First-principles data

NbPdPt (I4mm) was studied in HSE, where its volume equals 15.9 Å³ per atom.

Within LDA (VWN), H₂HfSe (R3̄m) is found to have a mean electron mass of 0.45 electron masses.

C₃N₂V₆ (C2/m) (cell parameters taken from Ti₆C₃N₂) was studied in GGA-PBEsol, where its electron-phonon coupling constant λ equals 0.629 and its electrons' mean free path at 300 K equals 2.692 nm.

Within vdW-DF-cx, palladium silicide (Pd₂Si) (I4/mmm) is found to have a calculated band gap of 0.00 eV. In experiments on Pd2Si (P-62m), the band gap is 0 eV (a metal, no gap).

aluminum antimonide (AlSb) (P4₂/mnm) (under uniaxial strain of -0.5% in the [110] direction) was studied in r²SCAN, where its lattice constant a equals 7.517 Å, its lattice constant c equals 4.390 Å, its density equals 3.983 g/cm³, its mean distance to the nearest neighbour equals 2.662 Å, its shortest distance from Al to its first shell of neighbours equals 2.661 Å and its longest distance from Al to its first shell of neighbours equals 2.695 Å. In experiments on unstrained AlSb (cubic, F-43m), the density is 4.26 g/cm³ (298 K).

TiPd7 (Fm-3m) was studied in r2SCAN+rVV10, where its energy of formation equals -0.33 eV per atom.

LaCu2Ga3 (P6/mmm) (+0.8% biaxial strain in the (10-10) plane) was studied in AM05, where its density of states within about 0.2 eV of the Fermi level equals 0.292 states/eV per atom, its energy relative to the unstrained cell equals 1.291 meV/atom and its mean in-plane stress, positive in tension equals 1.490 GPa.

Within GGA-PBEsol, AlCsSSe (Ama2) (under uniaxial strain of +0.5% in the [001] direction) (remark: without LO-TO splitting) is found to have a top optical phonon of 493 cm⁻¹.